Computed values

Cu3InB2O6 (space group R-3)
functional: DFT-HSE06
theoretical E_gap: 2.2 eV

ZnCdS2 (space group R32)
functional: r2SCAN+rVV10
B0: 55 GPa

Cu2ZnSiS4 (space group P21/c), no spin
functional: DFT-HSE06
theoretical minimum vertical gap between the valence and conduction bands: 3.00 eV
calculated density: 3.79 g/cc
lab value: Cu2ZnSiS4 (orthorhombic, Pmn21): density 3.94 g/cm³; Cu2ZnSiS4 (wurtz-stannite, Pmn21): smallest direct gap 3.48 eV (single crystal, E parallel to c, extrapolated to 0 K, piezoreflectance)

Cs2Mg3S4 (space group Ibam)
functional: DFT-HSE06
theoretical E_gap: 4.5 eV